Computed values

Calculations on InOF (Fddd, #70) with PET-OMat-S (machine-learned potential) yield a minimum optical phonon frequency ω$_{min}$ at the Γ point (imaginary modes negative) of -25.07 cm-1.